Computed values

monoclinic Rb(O2)3 [C2/c] | r²SCAN | crystallographic density Dx 2.77 g cm⁻³ | energy relative to the most stable decomposition products -12 meV per atom | cohesive energy (E_coh) 2.94 eV per atom
tetragonal ZrTi2Ga4 [I4/mmm] | r²SCAN | crystallographic density Dx 6.68 g cm⁻³ | energy relative to the most stable decomposition products -6 meV per atom | cohesive energy (E_coh) 4.36 eV per atom | N(EF) 0.62 per eV per atom
orthorhombic In2WO6 [P2_12_12_1] | r²SCAN | crystallographic density Dx 7.65 g cm⁻³ | energy relative to the most stable decomposition products 8 meV per atom | cohesive energy (E_coh) 5.36 eV per atom
rhombohedral Sr6CaSn(BO3)6 [R-3] | r²SCAN | crystallographic density Dx 4.28 g cm⁻³ | energy relative to the most stable decomposition products -5 meV per atom | cohesive energy (E_coh) 6.23 eV per atom
rhombohedral BiAsTeSe2 [R3m] | rev-vdW-DF2 | crystallographic density Dx 6.83 g cm⁻³ | energy relative to the most stable decomposition products 5 meV per atom
monoclinic PrCuSe2 [P2_1/c] | r²SCAN | crystallographic density Dx 6.58 g cm⁻³ | energy relative to the most stable decomposition products -10 meV per atom
triclinic SrLa3ReSi5O18 [P1] | r²SCAN | crystallographic density Dx 4.37 g cm⁻³ | cohesive energy (E_coh) 6.48 eV per atom
orthorhombic Ta24W7Mn [Fmmm] | r²SCAN | crystallographic density Dx 17.07 g cm⁻³ | energy relative to the most stable decomposition products 16 meV per atom | cohesive energy (E_coh) 7.86 eV per atom | N(EF) 0.85 per eV per atom
monoclinic C12N2F10 [C2/c] | r2SCAN+rVV10 | crystallographic density Dx 2.26 g cm⁻³ | energy relative to the most stable decomposition products 383 meV per atom | cohesive energy (E_coh) 5.31 eV per atom
Mg2CdSeS2 [Cmc21] | r²SCAN | crystallographic density Dx 3.42 g cm⁻³ | energy relative to the most stable decomposition products 41 meV per atom | cohesive energy (E_coh) 3.49 eV per atom
Mn3Co4Ga [R-3m] | r²SCAN | crystallographic density Dx 8.31 g cm⁻³ | energy relative to the most stable decomposition products 28 meV per atom | cohesive energy (E_coh) 4.11 eV per atom | N(EF) 0.39 per eV per atom
monoclinic MnPdSb6 [C2/m] | r²SCAN | crystallographic density Dx 6.89 g cm⁻³ | energy relative to the most stable decomposition products 22 meV per atom | cohesive energy (E_coh) 2.99 eV per atom | N(EF) 0.43 per eV per atom